Simulation summary

Q: What does r²SCAN+rVV10 give for NaY4C2H (R-3m, No. 166)?
A: The average volume per atom is 21.3 Å^3/atom.